First-principles data

Compound  Symmetry  Case  Method  Remark  Result
an isolated pair of neutral C and Ga atoms  -  lowest electronic state found, the interaction energy over the bare nuclei's repulsion  scalar-relativistic r2SCAN  not checked against measurements  screening function φ(0.9 Å) 0.0154; screening function φ(1 Å) 0.0107; screening function φ(1.1 Å) 0.00705; screening function φ(1.2 Å) 0.00430; screening function φ(1.3 Å) 0.00228; screening function φ(1.4 Å) 0.000841
gas-phase dissociative electron attachment e⁻ + AlCl2(SMe) → AlCl(SMe)⁻ + Cl  -  -  ωB97M-V//ωB97X-D3(BJ)  not checked against measurements  0 K thermochemical limit for the reaction 2.90 eV
H₂ on the (110) surface of molybdenum precovered with 4.5 N(CH₃)₂ species per nm²  -  supercell area of 1.12 nm²  RPBE//rev-vdW-DF2  the same calculation in rev-vdW-DF2 missed its lab check on clean surfaces; it may split as it lands  adsorption energy (negative values indicate binding) 0.02 eV
bixbyite In₂O₃  -  interstitial hydrogen diffusion, path: the lowest for long-range travel, charge +1  r2SCAN  not checked against measurements  lowest principal value of the elastic dipole difference, saddle point minus orientation-averaged ground state (positive = expansive) -1.5 eV; middle eigenvalue of ΔP = P_saddle − ⟨P_ground state⟩, with ⟨ ⟩ the average over orientations (positive for lattice expansion) 1.0 eV; ΔP_max, largest principal elastic dipole of the transition state after subtracting the orientation-averaged ground-state dipole (positive for dilatation of the crystal) 5.1 eV
cubic InAs  F4̄3m  calcium on an indium site at an antiphase domain boundary lying on (110), translated along the interface relative to the ideal geometry, total charge -1  PBEsol on r2SCAN geometries  not checked against measurements; the reference site may not be converged  E_seg at the site nearest the fault plane, negative for binding 0.631 eV; segregation energy at the lowest-energy site near the fault (negative = bound) -0.135 eV
loss of one H atom from adsorbed Ni(CH₂CHCH₂)₂ to the Ni/Si-terminated NiSi(111) surface, leaving Ni(CH₂CHCH₂)(CH₂CHCH)* and H*  -  -  optB88-vdW//rev-vdW-DF2  this method puts whole depositions too far uphill  reaction energy for separately adsorbed reactants and products -0.68 eV
amorphous Ta₂O₅ with 4.7×10¹⁴ OH/cm²  -  tricarbonyl(cycloheptatriene)molybdenum adsorbed, surface cell area 1.27 nm²  transition-state theory on optB88-vdW//r2SCAN+rVV10  not checked against measurements; one patch of a glass that a learned potential made; the slab has a lower form  Arrhenius activation energy for molecular desorption (250 °C) 1.44 eV; log10 of the molecular desorption rate constant in s⁻¹ at 150 °C 1.6; log10 of the molecular desorption rate constant in s⁻¹ at 250 °C 4.9; log10 of the molecular desorption rate constant in s⁻¹ at 350 °C 7.1; log10 of the molecular desorption rate constant in s⁻¹ at 450 °C 8.7
monoclinic ZrO₂  P2₁/c  Fe_Zr  r2SCAN with HSE06 band edges  a further charge may be stable; this method missed its lab check  highest stable charge state 2 e; minimum stable charge q_min -2 e
bimolecular gas-phase exchange SiHCl₃ + TiCl₄ → SiCl₄ + TiHCl₃  -  -  PW6B95-D3(BJ)//ωB97X-D3(BJ)  not checked against measurements  enthalpy of activation at 298 K (singlet pathway, from separated reactants) 115.6 kJ mol⁻¹
orthorhombic ZrHfO₄  Cmmm  Mg_Zr  r2SCAN  -  number of singly occupied orbitals in the +1 charge state 1; number of singly occupied orbitals in the 0 charge state 0.0; number of singly occupied orbitals in the -1 charge state 1; number of singly occupied orbitals in the -2 charge state 0.0
gas-phase reaction Mo(NtBu)2(NMe2)2 → Mo(NtBu)2(NMe2) + NMe2  -  -  PBE0-D3(BJ)  not checked against measurements  bond-breaking enthalpy at 298 K 303.1 kJ mol⁻¹; ΔrS(298 K, 1 bar) 199 J/(mol K)
one added water molecule (whole or as two hydroxyls) in amorphous In-Ga-Zn oxide (In:Ga:Zn = 1:4:1)  -  at a site beside a void where it rests at charge 0 as two hydroxyls, with O bonded to In at 2.10 Å, In at 2.20 Å, and O bonded to Zn at 1.97 Å, In at 2.16 Å  HISS  a learned potential made the glass; not checked against measurements, and a related check on crystals missed; one site in one model  energy of the hydroxyl pair with respect to the undissociated molecule -0.47 eV